Calculated properties

Q: What does r2SCAN give for Si: the Si(001) surface with 2 Ge, 1 Si and 2 H added, structure c4ee3c?
A: The ΔE vs. initial structure is -0.43 eV.